DFT results

DFT-PBEsol gives the Fe-Al compound Fe2Al3 (space group I4/mmm, no. 139) (remark: doubtful) a magnetic moment per atom of 0.0 Bohr magnetons per atom. LDA+U predicts that cubic perovskite TlMnF3 (-1% uniaxial strain along [001]) has a magnetic moment per atom of 0.0 Bohr magnetons per atom. DFT-r2SCAN predicts that Sc4TiCd5 (space group P4/mmm) has a magnetic moment per atom of 0.2 Bohr magnetons per atom. r²SCAN-L predicts that the scandium silver vanadium sulfide Sc3Ag3VS8 (space group R-3m, no. 166) has a magnetic moment per atom of 0.1 Bohr magnetons per atom. HSEsol predicts that the chromium manganese arsenide CrMnAs2 (space group Pmn21, no. 31) (remark: doubtful: it relaxed to a cell whose proportions differ from the given one's by over 8%) has a magnetic moment per atom of 1.7 Bohr magnetons per atom. LC-ωPBE gives PrSCl (space group P4/nmm, no. 129) a magnetic moment per atom of 0.7 Bohr magnetons per atom. DFT-PBEsol gives UCuSb (space group P63/mmc) a magnetic moment per atom of 0.8 Bohr magnetons per atom. rev-vdW-DF2 predicts that the strontium manganese chloride SrMnCl4 (space group P2/m, no. 10) (spins 120° spiral) has a magnetic moment per atom of 0.0 Bohr magnetons per atom. TASK predicts that the Cr-Ga compound Cr7Ga3 (space group C2/m, no. 12) (remark: doubtful) has a magnetic moment per atom of 1.0 Bohr magnetons per atom. DFT-r2SCAN predicts that the manganese boride MnB4 (space group Immm, no. 71) (+3% shear strain between [001] and [100]) has a magnetic moment per atom of 0.1 Bohr magnetons per atom. optB88-vdW gives MoVS2Se2 (space group P-6m2, no. 187) a magnetic moment per atom of 0.1 Bohr magnetons per atom. MS2 predicts that the cesium ruthenium iodide Cs2RuI6 (space group Fm-3m, no. 225) has a magnetic moment per atom of 0.2 Bohr magnetons per atom. GAM predicts that Fe5PtPdNi (space group Immm) has a magnetic moment per atom of 2.0 Bohr magnetons per atom. DFT-PBEsol predicts that Pt5NiPd4 (space group P4/mmm) has a magnetic moment per atom of 0.1 Bohr magnetons per atom. PBEsol+SOC predicts that the Pd-Co-Sn compound Pd4Co3Sn2 (space group C2/m, no. 12) has a magnetic moment per atom of 0.5 Bohr magnetons per atom. DFT-HSE06 predicts that the Cr-Pt compound Cr3Pt13 (space group Amm2, no. 38) (on the lattice of Cr3Ir13) has a magnetic moment per atom of 0.6 Bohr magnetons per atom. DFT-r2SCAN gives CsVCl3 (space group P63/mmc) (+0.5% biaxial strain in the (0001) plane) (remark: doubtful: the run may have ended in a false, metastable or unconverged electronic or spin state) a magnetic moment per atom of 0.5 Bohr magnetons per atom. DFT-r2SCAN predicts that the Co-Ni compound CoNi2 (space group C2/m, no. 12) has a magnetic moment per atom of 1.1 Bohr magnetons per atom. M05-2X predicts that Li2EuGeS4 (space group I-42m, no. 121) has a magnetic moment per atom of 0.9 Bohr magnetons per atom. DFT-r2SCAN predicts that the gadolinium nickel germanide GdNi2Ge2 (space group I4/mmm, no. 139) has a magnetic moment per atom of 1.5 Bohr magnetons per atom. DFT-PBEsol gives BaCrPO6 (space group P312, no. 149) a magnetic moment per atom of 0.1 Bohr magnetons per atom. DFT-r2SCAN gives the Ta-V-Ag compound Ta5VAg2 (space group P-4m2, no. 115) a magnetic moment per atom of 0.3 Bohr magnetons per atom. HSE06+D3(BJ) gives C2CuN2Se2 (space group C2/m, no. 12) (at 0.5 GPa) (remark: doubtful) a magnetic moment per atom of 0.1 Bohr magnetons per atom. DFT-r2SCAN gives the Fe-Ni-Co compound FeNiCo16 (space group C2/m, no. 12) a magnetic moment per atom of 1.8 Bohr magnetons per atom. HISS predicts that WMn2AlB4 (space group Pmmm) has a magnetic moment per atom of 0.6 Bohr magnetons per atom. DFT-r2SCAN predicts that HNiOF (space group R3m, no. 160) (spins up-up-down-down) has a magnetic moment per atom of 0.0 Bohr magnetons per atom. DFT-r2SCAN predicts that the cerium silver arsenide CeAg3As2 (space group P-3m1, no. 164) (on the lattice of CeAg3Sb2) has a magnetic moment per atom of 0.2 Bohr magnetons per atom. DFT-HSE06 gives the Fe-Co-Ni compound Fe3CoNi8 (space group Cmmm, no. 65) a magnetic moment per atom of 1.5 Bohr magnetons per atom. DFT-r2SCAN gives the zinc manganese germanide ZnMnGe (space group P4/nmm, no. 129) (remark: not the ground state) a magnetic moment per atom of 1.1 Bohr magnetons per atom. DFT-PBEsol gives the hafnium chromium niobium carbide HfCrNb2C4 (space group C2/m, no. 12) (on the lattice of TiCrNb2C4) a magnetic moment per atom of 0.2 Bohr magnetons per atom. DFT (LDA) predicts that the Fe-Al compound FeAl (space group Pm-3m, no. 221) (+2% uniaxial strain along [110]) has a magnetic moment per atom of 0.3 Bohr magnetons per atom. GAM gives D019 Fe3Ga (+3% biaxial strain in the (0001) plane) a magnetic moment per atom of 2.0 Bohr magnetons per atom.